Simulation summary

At the DFT (PBEsol) level, RuFe₃Zn₄ (P4/mmm, No. 123) (at the lattice parameters of RuFe₃Al₄) shows a magnetic moment of 0.84 μB per atom.
At the HSE06 hybrid DFT level, Y₂MnCu₄As₃ (P4̄m2, No. 115) shows a magnetic moment of 0.46 μB per atom.
At the DFT-LDA level, UOsGa₅ (P4/mmm, No. 123) ((100)-plane biaxial strain: +3%) shows a magnetic moment of 0.00 μB per atom.
According to r2SCAN meta-GGA, LiFeSe₂ (P6₃mc, No. 186) has a magnetic moment of 0.25 μB per atom.
At the HSE06 hybrid DFT level, Co₇Ga (I4/mmm, No. 139) shows a magnetic moment of 1.56 μB per atom.
According to N12, Fe₃CoPd₄ (P4/mmm, No. 123) has a magnetic moment of 1.45 μB per atom.
At the LDA (VWN) level, FeNi₂Sb (Fm3̄m, No. 225) (remark: not the ground state) shows a magnetic moment of 0.76 μB per atom.
According to HISS, Cr2CdC (Cm) (spins up-up-down) (remark: doubtful) has a magnetic moment of 0.33 μB per atom.
According to optPBE-vdW, FeRh2Pt3 (Cm) (on the lattice of FeCo2Pt3) has a magnetic moment of 0.42 μB per atom.
Experiment gives MnB2 (P6/mmm) a saturation moment per atom of 0.0833 μB (AlB2 type, bulk magnetic measurements). According to r2SCAN+SOC, MnB₂ (P6/mmm, No. 191) has a magnetic moment of 0.00 μB per atom.
At the DFT-LDA level, Sc3VIr4 (R-3m) shows a magnetic moment of 0.20 μB per atom.
According to r2SCAN meta-GGA, CsTmS₂ (R3̄m, No. 166) ((0001)-plane biaxial strain: +1%) has a magnetic moment of 0.50 μB per atom.